Calculated properties

Task: estimate the r²SCAN result for an In atom (bonded to 5 O; 3.30 Å from the defect) at interstitial H (charge -1; as a hydroxyl; nearest metals Zn at 2.5 Å, In at 2.7 Å, In at 2.7 Å, Zn at 3.1 Å and In at 3.3 Å) in low-density non-crystalline InGaZnO4 (mass density 5.24 g/cm³) (remark: not checked against measurements; a learned potential made the glass; it may ionize in a larger cell; metals trap two of the electrons, and in HSE06 such forms are almost never as stable as charge +1; includes a lasting rearrangement of the glass; without the cell's charged background, about 0.2 eV higher per unit of positive charge; with the core hole its sign may differ).
Answer: initial-state In 1s core-level binding energy shift relative to the In average in the defect-free film 0.08 eV and initial-state In 1s core-level shift (CLS) from the same atom's binding energy in the pristine structure -0.12 eV